First-principles data

Formula; Space group; System; Method; Remark; Result
ZnCdS4; P21/c; -; r2SCAN meta-GGA; doubtful; conduction-band effective mass 0.52 m0
TlGaSTe; P3m1, trigonal; biaxial ε_∥ = +1%, (0001) plane; DFT-LDA; -; electronic density of states near the Fermi level (within about 0.2 eV) 0.102 states/eV per atom
Al2Se5; C2/m, monoclinic; -; rev-vdW-DF2; -; reciprocal of the direction-averaged inverse hole effective mass 0.784 m0
Mg2ZnCdSeTe3; Pm, monoclinic; -; HSE06 hybrid DFT; -; conduction-band effective mass 0.16 m0